HfZrO4 (P21), Ce on Zr's site, an ordered alloy by r²SCAN => net atomic charge of Ce from Bader analysis, defect charge state 0 2.41 e, net atomic charge of Ce from Bader analysis, defect charge state -1 2.14 e